Computed values

Task: estimate the r²SCAN+rVV10 result for hexagonal GdCl2 [P6_3/mmc].
Answer: calculated monolayer E_g,dir − E_g 0.80 eV, single-layer E_vac − E_VBM (E_vac − E_F for a metal) 4.61 eV, vacuum level difference across the freestanding monolayer 0.00 eV, calculated band gap increase from bulk to freestanding monolayer 0.32 eV and total magnetic moment per area of an isolated single layer 66.4 μB per nm²

Task: estimate the optB88-vdW result for monoclinic Hf2Se3S3 [Pm].
Answer: calculated monolayer E_g,dir − E_g 0.12 eV, single-layer E_vac − E_VBM (E_vac − E_F for a metal) 5.447 eV, vacuum level difference across the freestanding monolayer 0.13 eV, calculated band gap increase from bulk to freestanding monolayer 0.15 eV and total magnetic moment per area of an isolated single layer 0 μB per nm²

Task: estimate the r²SCAN+rVV10 result for 1T-HfSe2 [P-3m1].
Answer: calculated monolayer E_g,dir − E_g 0.85 eV, single-layer E_vac − E_VBM (E_vac − E_F for a metal) 5.89 eV, vacuum level difference across the freestanding monolayer 0.00 eV, calculated band gap increase from bulk to freestanding monolayer 0.16 eV and total magnetic moment per area of an isolated single layer 0 μB per nm²

Task: estimate the rev-vdW-DF2 result for SbS2 [C2/m].
Answer: calculated monolayer E_g,dir − E_g 0.41 eV, single-layer E_vac − E_VBM (E_vac − E_F for a metal) 5.57 eV, vacuum level difference across the freestanding monolayer 0.00 eV, calculated band gap increase from bulk to freestanding monolayer 0.45 eV and total magnetic moment per area of an isolated single layer 0 μB per nm²

Task: estimate the r²SCAN+D4 result for rhombohedral Sb2Se2S [R-3m] (orbitals: S Sb Se).
Answer: calculated monolayer E_g,dir − E_g 0.20 eV, single-layer E_vac − E_VBM (E_vac − E_F for a metal) 5.566 eV, vacuum level difference across the freestanding monolayer 0.00 eV, calculated band gap increase from bulk to freestanding monolayer 0.60 eV and total magnetic moment per area of an isolated single layer 0 μB per nm²

Task: estimate the r²SCAN+rVV10 result for skippenite (Bi2TeSe2).
Answer: calculated monolayer E_g,dir − E_g 0.17 eV, single-layer E_vac − E_VBM (E_vac − E_F for a metal) 6.17 eV, vacuum level difference across the freestanding monolayer 0.00 eV, calculated band gap increase from bulk to freestanding monolayer 0.48 eV and total magnetic moment per area of an isolated single layer 0 μB per nm²

Task: estimate the r²SCAN+rVV10 result for PdTe2 [P-3m1].
Answer: calculated monolayer E_g,dir − E_g 0.56 eV, single-layer E_vac − E_VBM (E_vac − E_F for a metal) 4.73 eV, vacuum level difference across the freestanding monolayer 0.00 eV, calculated band gap increase from bulk to freestanding monolayer 0.23 eV and total magnetic moment per area of an isolated single layer 0 μB per nm²

Q: What does r²SCAN+rVV10 give for MoO3-II [P2_1/m]?
A: The calculated monolayer E_g,dir − E_g is 0.90 eV, the single-layer E_vac − E_VBM (E_vac − E_F for a metal) is 8.86 eV, the vacuum level difference across the freestanding monolayer is 0.00 eV, the calculated band gap increase from bulk to freestanding monolayer is -0.11 eV and the total magnetic moment per area of an isolated single layer is 0 μB per nm².